* reaction RuO(cymene)* → RuO* + cymene* on Ru(10-15), cymene: p-cymene: rev-vdW-DF2 (remark: the path may not begin at the reactant's pose) d(Ru–C) at the transition state for the bond being cleaved 2.56 angstrom, modulus of the imaginary harmonic frequency of the transition structure on a rigid slab 56 1/cm, net atomic Bader charges summed over the adsorbate in the transition state -0.88 e, ZPE difference between transition state and initial state 0.00 eV